First-principles data

r²SCAN-D4/SMD//B3LYP-D4 gives the cleavage of the Ga–P bond by HCl in water for the GaCl$_{2}$(H$_{2}$O)-PH$_{2}$ cluster model of GaP (3 extra explicit H2O, [preassociated etchant] = 1 M, via initial coordination of the entering group to the metal) (remark: this method missed its lab check; the metal has fewer neighbors than in many solids, so may react far more easily than its film; the metal may hold too few waters; ωB97M-V's barriers on metals are below measured ones) a Gibbs free energy of activation ΔG‡ at 25 °C for the greatest climb from the reactants or any previously reached minimum of 22.1 kJ mol⁻¹ and a per-bond log10 TST rate (rate in s⁻¹) for 1 M preassociated etchant at T = 25 °C of 8.9.
ωB97M-V/C-PCM//B3LYP-D4 predicts that the aqueous cleavage of the Si-O bond of SiH(OSiH3)2-OSiH3 (a cluster model of hydrogen silsesquioxane) by water (helped by H3PO4) (plus 3 explicit H2O, etchant conc. 1 M, proceeding associatively) (remark: this method missed its lab check) has a Gibbs free energy of activation ΔG‡ at 25 °C for the greatest climb from the reactants or any previously reached minimum of 80.2 kJ mol⁻¹ and a log10 of the Eyring rate constant per bond (s⁻¹) at 25 °C and 1 M etchant of -1.2.
r²SCAN-D4/SMD//B3LYP-D4 predicts that aqueous-phase Si–N bond breaking by HCl in silicon nitride modeled by the Si(NH$_{2}$)$_{2}$F-NHSiH$_{3}$ cluster (reactants plus 3 explicit H2O, preformed etchant complex conc. 1 M, associative mechanism) (remark: this method missed its lab check; probably overstates the barrier, as another protonated group would leave first; ωB97M-V's Si-N barriers are far below those from measured etch rates) has an overall free-energy barrier ΔG‡ (25 °C, largest climb from the reactants or any earlier minimum, even an off-pathway one) of 115.7 kJ mol⁻¹ and a per-bond log10 TST rate (rate in s⁻¹) for 1 M preassociated etchant at T = 25 °C of -7.5.
r²SCAN-D4/SMD//B3LYP-D4 predicts that the aqueous oxidation of the Si-Si bond of SiF-Si under the dimer of a nine-atom cage cut from Si(100) and capped with H (a cluster model of silicon) by HO2⁻ (3 additional explicit water molecules, 1 M etchant, stepwise oxidation) (remark: this method missed its lab check) has a Gibbs free energy of activation ΔG‡ at 25 °C for the greatest climb from the reactants or any previously reached minimum of 23.9 kJ mol⁻¹ and a log10 of the Eyring rate constant per bond (s⁻¹) at 25 °C and 1 M etchant of 8.6.
r²SCAN-D4/SMD//B3LYP-D4 gives the aqueous cleavage of the Si-C bond of SiF3-CH(SiH3)2 (a cluster model of SiC or SiCO) by OH⁻ (3 further explicit waters, etchant at 1 mol/L, associative path) (remark: this method missed its lab check) a Gibbs free energy of activation ΔG‡ at 25 °C for the greatest climb from the reactants or any previously reached minimum of 112.9 kJ mol⁻¹ and a log10 of the Eyring rate constant per bond (s⁻¹) at 25 °C and 1 M etchant of -7.0.
r²SCAN-D4/SMD//B3LYP-D4 gives the aqueous cleavage of the Si-O bond of Si(OH)2F-OSiH3 (a cluster model of SiO2) by acid hydrolysis with H3O⁺ (4 further explicit waters, etchant at 1 mol/L, an alternative to the lowest path found, associative path) (remark: this method missed its lab check; probably too high, as the hydronium must stay beside the bond) a Gibbs free energy of activation ΔG‡ at 25 °C for the greatest climb from the reactants or any previously reached minimum of 63.4 kJ mol⁻¹.
ωB97M-V/SMD//B3LYP-D4 gives the Ge-Ge bond-breaking attack of OH⁻(aq) on the Ge(OH)$_{3}$-GeH$_{3}$ cluster model of germanium (plus 3 explicit H2O, etchant conc. 1 M, proceeding associatively) (remark: this method missed its lab check; ωB97M-V's barriers for Ge and SiGe are far above those from measured etch rates) a Gibbs free energy of activation ΔG‡ at 25 °C for the greatest climb from the reactants or any previously reached minimum of 77.4 kJ mol⁻¹, a log10 of the Eyring rate constant per bond (s⁻¹) at 25 °C and 1 M etchant of -0.8 and a log10 of the bimolecular Eyring rate constant per bond (L mol⁻¹ s⁻¹, 25 °C, dilute limit) of -0.8.
ωB97M-V/C-PCM//B3LYP-D4 predicts that rupture of the Si–Ge linkage of SiH$_{2}$(GeH$_{3}$)-GeH$_{3}$ (a molecular model of SiGe) on attack by HF together with CH3COOH in water (reactants plus 3 explicit H2O, preformed etchant complex conc. 1 M, associative mechanism) (remark: this method missed its lab check; ωB97M-V's barriers for Ge and SiGe are far above those from measured etch rates) has a Gibbs free energy of activation ΔG‡ at 25 °C for the greatest climb from the reactants or any previously reached minimum of 107.3 kJ mol⁻¹ and a per-bond log10 TST rate (rate in s⁻¹) for 1 M preassociated etchant at T = 25 °C of -6.0.
ωB97M-V/SMD//B3LYP-D4 predicts that the wet-etch reaction in which HCl in water breaks the Si-Si bond of silicon modeled as a Si(SiH$_{3}$)$_{2}$(OH)-SiH$_{3}$ cluster (3 more waters included explicitly, 1 mol dm⁻³ etchant with its components already associated, proceeds directly with no adduct) (remark: this method missed its lab check) has a Gibbs free energy of activation ΔG‡ at 25 °C for the greatest climb from the reactants or any previously reached minimum of 120.3 kJ mol⁻¹ and a per-bond log10 TST rate (rate in s⁻¹) for 1 M preassociated etchant at T = 25 °C of -8.3.
ωB97M-V/C-PCM//B3LYP-D4 gives the Si(OH)$_{3}$-NH$_{2}$ + NH$_{4}$⁺/HF$_{2}$⁻ reaction in water (Si–N cleavage, silicon nitride cluster model) (reactants plus 3 explicit H2O, preformed etchant complex conc. 1 M, associative mechanism) (remark: this method missed its lab check; ωB97M-V's Si-N barriers are far below those from measured etch rates) a Gibbs free energy of activation ΔG‡ at 25 °C for the greatest climb from the reactants or any previously reached minimum of 23.4 kJ mol⁻¹ and a per-bond log10 TST rate (rate in s⁻¹) for 1 M preassociated etchant at T = 25 °C of 8.7.
r²SCAN-D4/SMD//B3LYP-D4 predicts that the aqueous cleavage of the Si-C bond of Si(OH)3-CH(SiH3)2 (a cluster model of SiC or SiCO) by water (3 further explicit waters, in pure water, an alternative to the lowest path found, direct path with no adduct) (remark: this method missed its lab check) has a Gibbs free energy of activation ΔG‡ at 25 °C for the greatest climb from the reactants or any previously reached minimum of 137.3 kJ mol⁻¹.
LC-ωPBE-D3(BJ)/SMD//B3LYP-D4 gives aqueous Si–N cleavage of the Si(NH$_{2}$)(OH)$_{2}$-NHSiH$_{3}$ cluster model of SiN_x with water as the reactant and H$_{3}$PO$_{4}$ as the promoter (plus 3 explicit H2O, etchant conc. 1 M, proceeding associatively) (remark: this method missed its lab check; probably overstates the barrier, as another protonated group would leave first; ωB97M-V's Si-N barriers are far below those from measured etch rates) an overall free-energy barrier ΔG‡ (25 °C, largest climb from the reactants or any earlier minimum, even an off-pathway one) of 52.6 kJ mol⁻¹ and a log10 of the Eyring rate constant per bond (s⁻¹) at 25 °C and 1 M etchant of 3.6.